DFT results

compound & space group & system & method & result & measured \\
\hline
Na$_{2}$TiWO$_{6}$ & P2$_{1}$/c & - & r2SCAN & net moment 0.00 μB per atom & - \\
LaHgAlSe$_{4}$ & Ama2 & - & r2SCAN & electronic permittivity by r2SCAN 7.53 & - \\
Ge2PoI2 & R-3m & - & HSE06+D3 & calculated band gap 1.34 eV & - \\
Bi2InSe4Cl & C2/m & - & r2SCAN+rVV10 & energy of formation -0.66 eV per atom & - \\
Rb$_{2}$TlInBr$_{6}$ & Fm$\bar{3}$m & - & r2SCAN+rVV10, averaged at 300 K & mean hole mass 0.58 mₑ & - \\
Y$_{2}$C$_{2}$I & C2/m & - & r2SCAN+rVV10 & net moment 0.00 μB per atom & - \\
Rb2SiP2 & Ibam & - & r2SCAN & electronic permittivity by r2SCAN 4.98 & - \\
Nb$_{2}$O$_{5}$ & I4$_{1}$/amd & - & r2SCAN & density 4.56 g/cm³; energy above competing phases 17 meV/atom; cohesive energy 6.74 eV/atom & Nb2O5 (phase not stated): density 4.47 g/cm³ (theoretical (fully dense)), cohesive energy 6.79 eV per atom \\
K$_{2}$Hg$_{3}$Se & P$\bar{6}$2m & - & r2SCAN & volume 29.6 Å³ per atom & - \\
Ba$_{2}$InSbSe$_{5}$ & Cmc2$_{1}$ & - & HSE06 with spin-orbit coupling & valley splitting of the valence edge in HSE06 16 meV; excess of the least direct gap over the band gap with spin-orbit coupling in HSE06 0.57 eV & - \\
Cs$_{3}$AgGe$_{4}$ & Pmmn & temperature: 300 & Boltzmann equation in PET-OMat, on a structure that the potential relaxed and DFT didn't & mean lattice thermal conductivity at 300 K by the Boltzmann equation in a learned potential 0.32 W/(m K); lattice thermal conductivity in its best direction at 300 K by the Boltzmann equation in a learned potential 0.53 W/(m K); lattice thermal conductivity in its worst direction at 300 K by the Boltzmann equation in a learned potential 0.20 W/(m K); ratio of the best direction's lattice thermal conductivity to the worst's at 300 K by the Boltzmann equation in a learned potential 2.66; mean lattice thermal conductivity with one isotope of each element at 300 K by the Boltzmann equation in a learned potential 0.32 W/(m K); mean width of the phonons, as a share of their frequency, at 300 K by the Boltzmann equation in a learned potential 7.9 % & - \\
ZrVGa & Cmcm & - & r2SCAN & spin polarisation of the current, negative for the minority spin 0.0 % & - \\